optB88-vdW//r2SCAN+rVV10 gives an inhibitor layer of hexanethiol (bound by HexSH → C6H13S* + ½ H2) on bare Cu(111) (1.48 nm² cell) (remark: r2SCAN+rVV10 missed its lab check on layers' densities and losses) a saturation coverage (until sites run out or further molecules gain over 1.3 eV less than the first) of 6.1 molecules per nm².
ωB97M-V//r2SCAN+rVV10 predicts that an inhibitor layer of aniline (bound by aniline → C6H6N* + H*, opening a bond of the surface) on methylated amorphous SiO2 with 2.8 × 10¹⁴ Si-CH3/cm² and 1.4 × 10¹⁴ OH/cm² (SiOCH model) (1.45 nm² cell) (remark: r2SCAN+rVV10 missed its lab check on layers' densities and losses; one patch of a glass that a learned potential made; sensitive to the site; the slab may have a lower form; this layer may not form) has a saturation coverage (until sites run out or further molecules gain over 0.8 eV less than the first) of 4.1 molecules per nm².